| compound | symmetry | case | functional | work function [eV] |
|---|---|---|---|---|
| PtPd | - | (100) film, about 9 Å thick ({111} on the underlying cubic axes), with Au for the outermost Pd | DFT-PBE | 5.5 |
| β-zirconium monosilicide | Cmcm, No. 63 | (010) surface plane, 19.8-Å-thick slab | DFT (LDA) | 3.2 |
| NbW | Cmmm | (010) surface, 9.1 Å film | BLYP | 3.7 |
| TaSnSe4 | P2/m, No. 10 | nanosheet, 3L | PBE+D3(BJ) | 5.3 |